First-principles data

| Formula | Symmetry | Case | Theory | Remark | Result |
|---|---|---|---|---|---|
| monoclinic Pt2Ni5Ga2(001) slab | C2/m, #12 | 11.0 Å thick | HSE12s | doubtful: it includes the strain energy of another functional's geometry | surface energy 1.66 J/m2 |
| SrPd2SnAs | Cmme | - | r²SCAN | - | lattice constant a 6.583 Å; lattice constant b 6.621 Å; lattice constant c 10.05 Å |
| YScPd4Sn2 | R-3m | Sb substituting for Sn, 1 in 8 | SCAN+rVV10 | - | density of states within about 0.4 eV of the Fermi level 0.448 states/eV per atom |
| tetragonal Hf2Rh2In(100) slab | P4/mbm, #127 | 3.8 Å thick | N12 | - | calculated band gap 0.00 eV |
| tetragonal La2Rh4CuSn3 | P-4m2, #115 | - | optB88-vdW | - | density of states within about 0.4 eV of the Fermi level 0.616 states/eV per atom |
| hexagonal BaCo2Ga9 | P6/mmm, #191 | Va_Ga^{0} center (10-fold site), supercell size: 24 atoms | r²SCAN+SOC | - | density of states within about 0.4 eV of the Fermi level 0.329 states/eV per atom |
| CdZn7Te8 | P3m1 | In substituting for Zn (site 5 of 7), 1 in 21 | MACE-MPA-0 (machine-learned potential) | - | substitution energy 0.55 eV |
| In3Al2Sb5 | Cm | neutral Sb vacancy (site 2 of 5), 30-atom cell | r²SCAN | - | calculated gap between filled and empty levels 0.000 eV |
| trigonal Sc10As3Se3 | P31m, #157 | Va_Sc^{0} center (5-fold site), 48-site supercell, all Δμ = 0 relative to the elemental phases | r²SCAN+D3(BJ) | - | formation energy 1.54 eV |
| Hf3S4Se2 | P31m | neutral S interstitial, 27-atom cell, from the pure elements | r²SCAN+rVV10 | doubtful: it includes the strain energy of another functional's geometry | formation energy 1.45 eV |
| Hf3TiS3Se5 | - | Sb_Se center (site 1 of 5) in a sheet, on 1 of 15 sublattice sites | r²SCAN | - | calculated gap between filled and empty levels 0.000 eV |
| tetragonal Ca4Ga2N(110) slab | I41/amd, #141 | 8.4 Å thick | PBEsol | - | calculated band gap 0.00 eV |
| cubic WFe4Al | F-43m, #216 | Ga_Al center, on 1 of 4 sublattice sites | PBEsol | - | substitution energy 0.59 eV |
| cubic TiCu2Al | Fm-3m, #225 | Ag_Cu center, on 1 of 16 sublattice sites | optB86b-vdW | - | density of states within about 0.4 eV of the Fermi level 0.470 states/eV per atom |
| Nb2IrAl3 | - | (10-10) film, about 9 Å thick (on the ordered crystal's own axes) | r²SCAN | - | work function 3.94 eV |
| HfSn4S6Se4 | P3m1 | neutral Se vacancy (site 3 of 4), 45-atom cell | r²SCAN+D3(BJ) | - | mean outward shift of the defect site's first shell of neighbours 0.043 Å; largest shift of a host atom 0.583 Å |